DFT results

* Ca2NI (space group P63/mmc, no. 194), (10-10) in-plane biaxial strain of +2%: r2SCAN meta-GGA strain energy per atom 6.277 meV per atom, average in-plane normal stress (+ tensile, − compressive) 2.132 GPa
* Ga3AlP2Bi2 (space group R3m, no. 160): SG4 electronic DOS in a window of about ±0.2 eV centered on the Fermi energy 0.096 states/eV per atom
* NaTaF6 (space group Fm-3m, no. 225): r2SCAN meta-GGA (remark: doubtful) me* 7.57 m0
* MgZnGeS4 (space group I-4, no. 82), -2.4% [110] uniaxial strain: r2SCAN+SOC average volume per atom 21.5 Å³ per atom
* BaCdO2 (space group P3121), on the lattice of BaZnO2: HISS calculated electronic band gap 3.90 eV
* HfLiNi (space group I4mm): DFT (PBEsol) formation enthalpy -0.05 eV/atom
* Ag2HgBr2I2 (space group P1), +0.75% biaxial strain in the (010) plane: HSE06 hybrid DFT calculated electronic band gap 2.30 eV
* Hf2TiAg (space group P4/mmm, no. 123): PBEsol+DMFT calculated electronic band gap 0.00 eV
* AlN (space group F-43m): HSE06 hybrid DFT calculated electronic band gap 4.64 eV [lab value: band gap = 5.34 eV (zincblende)]
* Cd4Zn2Se3STe2 (space group C2, no. 5): Stillinger-Weber (force field) shear modulus (VRH average) 25.33 GPa, isotropic Young's modulus in the Voigt–Reuss–Hill (VRH) scheme 65.89 GPa, maximum phonon frequency at Γ (simulation cell) 396.9 cm-1, ΔH_mix relative to Cd2ZnS2Te (I-4m2) and Cd2ZnSe2Te (I-4m2) 1.947 meV per atom, Poisson's ratio (Voigt–Reuss–Hill average) 0.301, longitudinal wave speed cL in a polycrystal 3.979 km/s
* Li2TlAsI6 (space group R-3, no. 148), -1% [0001] uniaxial strain: r2SCAN meta-GGA mean transverse normal strain 0.177 %
* Ba2IrCu (space group R3m): DFT (PBEsol) K0 24 GPa
* PdSi2P3 (space group Imm2): r2SCAN meta-GGA formation enthalpy -0.31 eV/atom
* LiHSe (space group Cc, no. 9), -0.8% [001] uniaxial strain: MS1 (remark: doubtful: the cells may differ in a second way, such as a distortion that only some of them made, so their differences needn't come from the stated change) σ (uniaxial, tension positive) -0.156 GPa
* BaHfP2O8 (space group P-3m1, no. 164): SOGGA11 average volume per atom 16.8 Å³ per atom
* KGa2F7 (space group Cmmm): MS-PBEl (remark: doubtful: it includes the strain energy of another functional's geometry) formation enthalpy -2.47 eV/atom
* ordered AlAs0.6Sb0.4 (space group Imm2, no. 44): DFT (PBEsol) (remark: doubtful) total (electronic + ionic) dielectric constant 12.6
* Na2Li4AcScP4 (space group C2/m): r2SCAN meta-GGA calculated electronic band gap 0.82 eV
* ordered Sr0.2Ca0.8O (space group C2/m, no. 12), +1.6% (001) biaxial strain, out-of-plane dimension fixed: DFT (PBEsol) (remark: without LO-TO splitting) highest Γ-point phonon frequency 456 cm-1
* KNa2Bi (space group Fm-3m, no. 225): DFT-LDA (remark: doubtful: the gap is so narrow that the bands may be crossed or inverted) calculated electronic band gap 0.13 eV
* Sc2AlN3 (space group C2/m): WC (remark: doubtful: the gap is so narrow that the bands may be inverted) me* 0.29 m0
* ScGa2AlN4 (space group P-4m2, no. 115): DFT (PBEsol) (remark: without LO-TO splitting) highest Γ-point phonon frequency 745 cm-1
* Co2MnIn (space group Fm-3m, no. 225): DFT (PBEsol) magnetic moment per atom 1.08 μ_B/atom
* YRh2NiB (space group P4/mmm, no. 123): HSE06 hybrid DFT electronic DOS in a window of about ±0.2 eV centered on the Fermi energy 0.052 states/eV per atom, shear modulus (VRH average) 87.40 GPa, isotropic Young's modulus in the Voigt–Reuss–Hill (VRH) scheme 227.0 GPa, single-crystal elastic constant C11 350.9 GPa, single-crystal elastic constant C12 125.5 GPa, single-crystal elastic constant C13 107.2 GPa